DFT results

[r2SCAN+rVV10] a shorted capacitor of polar (Pca21) Hf0.5Zr0.5O2 (001) between RuAl(110) electrodes, 8 cation planes thick, ordered alloy, CsCl-type RuAl strained to fit the film, abrupt single-domain model, polarization counted from cubic fluorite, with 1 O removed for each outermost cation at its top interface, polarized toward the top interface, at the interface that the polarization points away from (remark: not checked against measurements): 2D density of Zr(film)···Ru(electrode) close contacts = 6.3 per nm², minimum Zr(film)–Ru(electrode) interatomic distance d_min = 2.68 Å, mean separation of film Zr and electrode Ru atoms in contact across the interface = 3.21 Å, 2D density of Hf(film)···Ru(electrode) close contacts = 6.3 per nm², minimum Hf(film)–Ru(electrode) interatomic distance d_min = 2.71 Å, mean separation of film Hf and electrode Ru atoms in contact across the interface = 3.28 Å